Calculated properties

[HSE06] Np2CeLi3Se6 [C2/m]: computed least direct gap = 1.74 eV